First-principles data

crystal; symmetry; system; theory; remark; result
Ti8N4O; P-4m2; neutral Ti vacancy (next to 3 N), 26-atom cell; DFT-r2SCAN; -; density of states within about 0.4 eV of the Fermi level 0.561 states/eV per atom
IrNi; R-3m, No. 166; -; DFT (LDA); -; density of states within about 0.4 eV of the Fermi level 1.554 states/eV per atom
Sr8RhAu2; C2/m, No. 12; Pt substituting for Au (Pt_Au), 1 out of 6; DFT-r2SCAN; -; density of states within about 0.4 eV of the Fermi level 0.637 states/eV per atom
Pt5Ni3Si8; Pm, No. 6; -; r2SCAN+SOC; -; density of states within about 0.4 eV of the Fermi level 0.256 states/eV per atom
SnPt3SSe7; P3m1, No. 156; neutral Pt monovacancy (V_Pt) (site 1 of 3), 36-site supercell; optB88-vdW; -; density of states within about 0.4 eV of the Fermi level 0.229 states/eV per atom
SrPd4Si2; P42/mnm, No. 136; neutral Sr interstitial (Sr_i), 28-site supercell; DFT-PBEsol; doubtful: the cell, or its vacuum, may be too small for this result; density of states within about 0.4 eV of the Fermi level 0.390 states/eV per atom
ScNi5Ga7; Imm2; Si substituting for Ga (next to 7 Ga, 6 Ni and 1 Sc), 14.3% Si; HISS; doubtful: the average over energy may be far from the value at the Fermi level itself, and can even change the other way; density of states within about 0.4 eV of the Fermi level 0.297 states/eV per atom
CrPt5P; P4/mmm, No. 123; -; r2SCAN+rVV10; -; "density of states within about 0.4 eV of the Fermi level 0.662 states/eV per atom; spin polarisation near the Fermi level 63.69 %; largest spin moment on one atom 3.421 μB"
MoCo5PtAl; Amm2, No. 38; -; DFT-r2SCAN; doubtful; "density of states within about 0.4 eV of the Fermi level 0.921 states/eV per atom; spin polarisation near the Fermi level -37.43 %; largest spin moment on one atom 1.446 μB"
CaPtPdAl2; P4/nmm, No. 129; -; DFT-HSE06; -; density of states within about 0.4 eV of the Fermi level 0.396 states/eV per atom
Au15AgIn4; P4/mmm, No. 123; neutral Au-on-In antisite defect (Au_In) (site 1 of 2), 40-site supercell; r2SCAN+SOC; -; density of states within about 0.4 eV of the Fermi level 0.310 states/eV per atom
MgFe2; P63/mmc, No. 194; -; WC; -; "density of states within about 0.4 eV of the Fermi level 0.957 states/eV per atom; spin polarisation near the Fermi level -29.22 %; largest spin moment on one atom 2.322 μB"
MgRuRhSi; F-43m; Ga substituting for Si, 1 in 8; DFT-r2SCAN; -; density of states within about 0.4 eV of the Fermi level 0.388 states/eV per atom
Pt2Al3; P-3m1; -; DFT-PBEsol; -; density of states within about 0.4 eV of the Fermi level 0.190 states/eV per atom
BaPtSn3; I4mm, No. 107; -; rev-vdW-DF2; -; density of states within about 0.4 eV of the Fermi level 0.344 states/eV per atom
Ti5Rh; P4/mmm, No. 123; W substituting for Ti (W_Ti) (next to 1 Rh and 12 Ti), 1 out of 20; DFT (LDA); -; density of states within about 0.4 eV of the Fermi level 1.361 states/eV per atom